Computed values

Q: What does DFT (r2SCAN) give for the (112̄4) surface plane of ZrBeSi in P6₃/mmc?
A: The specific surface energy is 2.18 J m⁻².

Q: What does DFT (r2SCAN) give for SrBiGaTiO₆ in Pm?
A: The V/N is 13.0 A^3/atom.

Task: estimate the PBEsol against the same mixture relaxed again result for NiMoN2 in P63/mmc (compare: mixture).
Answer: ΔE vs. competing-phase mixture (PBEsol) 80 meV atom⁻¹

Task: estimate the strained cells' stresses (r²SCAN) result for TlInS2 in R-3m (temperature: 600, bands: hse06, carriers: electrons, doping: 19).
Answer: AMSET input longitudinal modulus 88 GPa

Q: What does r²SCAN+rVV10 give for In₃BrCl₃ in Pm3̄m?
A: The K0 is 29 GPa.

Task: estimate the hybrid DFT (HSE06) result for BeGa₂SnAs₄ in I4̄.
Answer: calculated Eg^dir 1.43 eV and calculated band gap with SOC 1.16 eV

Q: What does DFT (r2SCAN) give for Li₅Mg₂AlP₄ in I4̄2m?
A: The static k value is 10.8.

Q: What does DFT (r2SCAN) give for Ga2Cr3O12 in R-3?
A: The density is 3.31 g/cm3, the energy relative to competing phases is -28 meV atom⁻¹ and the E_coh is 4.78 eV per atom.

Task: estimate the DFT (r2SCAN) result for TiWB2 in Amm2.
Answer: V/N 10.2 A^3/atom

Q: What does r²SCAN+rVV10 give for strontium disilicide (SrSi₂) in P3̄m1?
A: The K0 is 62 GPa.
In experiments on SrSi2 (SrSi2 type, P4332), the bulk modulus is 50.3 GPa.

Q: What does r²SCAN with the gap of HSE06, with independent particles give for AgTaO3 in R-3c (gap: HSE06, wavelength: 193, period: 100, width: 30, height: 150)?
A: The film n at 193 nm is 2.39 and the thin-film extinction coefficient (k) at λ = 193 nm is 1.19.

Q: What does DFT (r2SCAN) give for α-Al2O3 in R-3c?
A: The high-frequency dielectric constant is 3.06, the minimum optical vibrational frequency is 306 cm-1, the maximum zone-center phonon frequency with LO-TO splitting is 906 cm-1 and the Pekar factor 1/ε∞ − 1/ε_0 is 0.226.
Experiment gives it an electronic permittivity of 3.071 (sapphire, single crystal, extrapolated from visible refractive index, refractive index dispersion).

Task: estimate the r²SCAN+rVV10 result for Th3P4-type Nd₃Se₄.
Answer: density 7.03 g/cm3, energy relative to competing phases 28 meV atom⁻¹ and DOS at the Fermi level 0.70 per eV per atom

Task: estimate the DFT (r2SCAN) result for AlAsO4 in Cmmm (temperature: 300).
Answer: max. principal κL (300 K, BTE, r2SCAN) 69.10 W/m·K, isotope-pure κph at room temperature, averaged over directions (BTE, r2SCAN) 49.08 W/m·K, τ_4ph⁻¹/τ_tot⁻¹ for heat-carrying modes (r2SCAN-BTE, T = 300 K) 3.3 %, MFP below which phonons contribute 50% of κ_lat at room temperature (r²SCAN, BTE) 67.4 nm, lattice thermal conductivity along the a axis at room temperature from the Boltzmann transport equation with r2SCAN 25.72 W/m·K and r2SCAN lattice thermal conductivity κL in the b direction at room temperature from the phonon Boltzmann equation 52.12 W/m·K

Task: estimate the DFT (r2SCAN) result for Fe₂ZnAl₃ in Amm2 (treated as non-magnetic).
Answer: V/N 12.5 A^3/atom

Task: estimate the DFT (PBEsol) result for Ca2Y3N4 in R-3m.
Answer: heat of formation -1.50 eV per atom

Task: estimate the DFT (PBEsol) result for HfTaC₂ in R3̄m.
Answer: density 13.82 g/cm3, energy relative to competing phases -14 meV atom⁻¹ and DOS at the Fermi level 0.28 per eV per atom
When Ta0.5Hf0.5C (alloy, rock salt, Fm-3m) is measured, the density is 13.6 g/cm³ (X-ray diffraction).

Q: What does DFT (r2SCAN) give for Sc₄InGe₃O₄ in P4̄m2?
A: The magnetic moment per atom is 0.00 Bohr magnetons per atom.

Task: estimate the r²SCAN with independent particles and HSE06's gap, at 589 nm result for GeSiB₂As₄O₁₃ in P1 (gap: HSE06, wavelength: 589, thickness: 500).
Answer: refractive index n at 589 nm (below the direct band gap) 1.60 and double refraction at 589 nm (if that is longer than the direct-gap wavelength) 0.101

Task: estimate the r²SCAN+rVV10 result for CdI2-type SiS2 in P-3m1.
Answer: magnetic moment per atom 0.00 Bohr magnetons per atom

Task: estimate the a learned potential, at 300 K with vibrations, on a structure that the potential relaxed and DFT didn't result for CaHf3B8 in P6/mmm.
Answer: vibrationally corrected equilibrium volume at room temperature (machine learning interatomic potential) 10.50 A^3/atom

Task: estimate the DFT (r2SCAN) result for the (010) surface plane of PtGeSe in Pca2₁.
Answer: specific surface energy 0.65 J m⁻²

Q: What does DFT (r2SCAN) give for LiLa2VO6 in C2?
A: The heat of formation is -3.21 eV per atom.

Task: estimate the Meep, on r²SCAN+rVV10 with the gap of HSE06 result for BiCuOS in P4/nmm.
Answer: 248 nm extinction ratio as a wire-grid polarizer 42.3 dB and wire-grid transmission for the passed polarisation at 248 nm 43 %

Task: estimate the DFT (r2SCAN) result for RbSrSb in P4/nmm.
Answer: density 3.54 g/cm3, energy relative to competing phases 18 meV atom⁻¹ and E_coh 2.66 eV per atom

Task: estimate the hybrid DFT (HSE06) result for ScRuNOF6 in Aea2.
Answer: calculated band gap Eg 3.12 eV

Q: What does DFT (PBEsol) give for the (101̄0) surface plane of Sc₂AsTe in P6₃/mmc?
A: The specific surface energy is 0.87 J m⁻².

Task: estimate the DFT (r2SCAN) result for ZnGa4N5 in I-4.
Answer: heat of formation -0.40 eV per atom

Task: estimate the PBEsol, with HSE06's band energies result for BeCdSn₂P₄ in I4̄.
Answer: n-type weighted mobility μn(md*/m0)^(3/2) 240 cm² V⁻¹ s⁻¹ and mobility of electrons along the unique axis c of a uniaxial crystal 460 cm² V⁻¹ s⁻¹

Q: What does DFT (r2SCAN) give for the (110) surface plane of potassium orthostannate (K₄SnO₄) in P1̄?
A: The specific surface energy is 0.39 J m⁻².

Task: estimate the DFT (r2SCAN) result for NaCaAg₄ in F4̄3m.
Answer: heat of formation -0.18 eV per atom

Q: What does r²SCAN+rVV10 give for CaHf₃S₆ in I4₁/amd?
A: The shear modulus is 43 GPa and the modulus of elasticity is 106 GPa.